First-principles data

* orthorhombic Al1 Cd1 Cu1 Te3 [C222₁]: HSE06 calculated min. direct gap 1.89 eV, calculated band gap including spin-orbit coupling 1.65 eV, volumetric mass density 5.39 g/cc, signed distance to the hull of all other phases (positive above) 14 meV per atom
* rhombohedral Bi1 O3 Sr1 [R3]: HSE06 calculated min. direct gap 2.98 eV
* hexagonal Li1 O2 Ta1 [P6₃/mmc]: HSE06 calculated min. direct gap 2.72 eV, calculated band gap including spin-orbit coupling 2.48 eV
* γ-In₂S₃: HSE06+D3 calculated min. direct gap 1.96 eV, volumetric mass density 4.98 g/cc, signed distance to the hull of all other phases (positive above) 32 meV per atom [measured: density 4.75 g/cm³ (γ, layered, stabilised with As); In2S3 (β, I41/amd): smallest direct gap 2.0 eV (300 K, optical)]
* hexagonal Ba1 O4 Sn3 [P6̄2c]: HSE06 calculated min. direct gap 2.52 eV
* Cu2BeGeTe4 [I-42m]: HSE06 calculated min. direct gap 0.35 eV
* orthorhombic Ga2 Mg1 N4 Si1 [Pmn2₁]: HSE06 calculated min. direct gap 4.57 eV
* cubic Ba2 Lu1 O6 Sb1 [Fm3̄m]: HSE06 calculated min. direct gap 5.35 eV